Simulation summary

formula & space group & case & method & remark & Ru defect formation energy (reference: elemental bulk Ru) [eV] \\
\hline
hexagonal TaN (tantalum nitride) & No. 187 & ruthenium at an interstitial site & RPBE on r²SCAN geometries & not checked against measurements & 10.79 \\